Computed values

Task: estimate the r2SCANh result for hexagonal InBiO₂ [P6₃/mmc].
Answer: net moment 0.0 μB/atom

Task: estimate the r²SCAN result for orthorhombic Au₃Pd₄ [Immm].
Answer: net moment 0.0 μB/atom

Q: What does r2SCAN+rVV10 give for tetragonal CdRb₂SiSe₄ [I-42m]?
A: The net moment is 0.0 μB/atom.

Q: What does r2SCAN+U+rVV10 give for rhombohedral Mn₃K₂Br₈ [R-3m] (remark: the magnetic order is undecided)?
A: The net moment is 1.2 μB/atom.

Task: estimate the r²SCAN result for tetragonal Te₅O₄F₂₂ [I4₁/a].
Answer: net moment 0.0 μB/atom

Q: What does r²SCAN give for Ce2NiPtSn2 [Pmc21] (remark: the magnetic order is undecided)?
A: The net moment is 0.0 μB/atom.

Task: estimate the r2SCAN+rVV10 result for orthorhombic GaZn₂SrNaSi [Fmmm].
Answer: net moment 0.0 μB/atom

Task: estimate the r2SCANh result for tetragonal SnGaAgS₄ [I-4].
Answer: net moment 0.0 μB/atom

Task: estimate the r2SCANh result for orthorhombic Pd₃SrO₆ [Cmmm].
Answer: net moment 0.0 μB/atom

Task: estimate the OFR2 result for Hf2NbAl [Cmcm].
Answer: net moment 0.0 μB/atom

Task: estimate the HSE result for ZnSnGeAsP [P1].
Answer: net moment 0.0 μB/atom

Task: estimate the r²SCAN result for tetragonal GaBe₂CuS₄ [I-4].
Answer: net moment 0.0 μB/atom

Task: estimate the r²SCAN result for hexagonal Al₂InN₃ [P6₃mc].
Answer: net moment 0.0 μB/atom

Q: What does r2SCAN+rVV10 give for tetragonal HgLi₂GeO₄ [I-42m]?
A: The net moment is 0.0 μB/atom.

Q: What does r²SCAN give for trigonal FeSrSbO₆ [P312]?
A: The net moment is 0.0 μB/atom.

Q: What does r²SCAN give for rhombohedral SrTiB₂O₆ [R-3]?
A: The net moment is 0.0 μB/atom.

Q: What does r2SCANh give for orthorhombic TaLu₃O₇ [C222₁]?
A: The net moment is 0.0 μB/atom.

Q: What does r²SCAN give for CdIn4Sb4S [R3m]?
A: The net moment is 0.0 μB/atom.

Task: estimate the r2SCAN+rVV10 result for orthorhombic SnDy₃Se₂ [Immm] (remark: 4f moments left out).
Answer: net moment 0.0 μB/atom

Task: estimate the r2SCAN+U result for alpha-vanadium pentoxide.
Answer: net moment 0.0 μB/atom

Q: What does r²SCAN give for monoclinic Ta₃LuO₉ [P2₁/m]?
A: The net moment is 0.0 μB/atom.

Task: estimate the r²SCAN result for zincblende mercury telluride.
Answer: net moment 0.0 μB/atom

Task: estimate the r²SCAN result for cubic NbCsN₂ [Fd-3m].
Answer: net moment 0.0 μB/atom

Task: estimate the r²SCAN result for tetragonal Y₅SiSe₄ [I4/m].
Answer: net moment 0.0 μB/atom

Task: estimate the r²SCAN result for monoclinic calcium pyroniobate [C2/m].
Answer: net moment 0.0 μB/atom

Q: What does r²SCAN give for trigonal GaCoMn [P-3m1]?
A: The net moment is 0.0 μB/atom.

Task: estimate the GGA-PBEsol result for tetragonal Zn₅Nd₆ [I4/mmm] (remark: 4f moments left out).
Answer: net moment 0.0 μB/atom

Q: What does r²SCAN give for tetragonal Cu₂NdGe₂ [I4/mmm] (remark: 4f moments left out)?
A: The net moment is 0.0 μB/atom.

Q: What does r²SCAN give for monoclinic NbSc₂ [C2/m]?
A: The net moment is 0.0 μB/atom.

Task: estimate the r2SCAN+rVV10 result for V8O [P-1].
Answer: net moment 0.0 μB/atom

Task: estimate the r2SCAN+U result for tetragonal lead titanate [P4mm].
Answer: net moment 0.0 μB/atom

Q: What does r²SCAN give for orthorhombic BiO₅P [P2₁2₁2₁]?
A: The net moment is 0.0 μB/atom.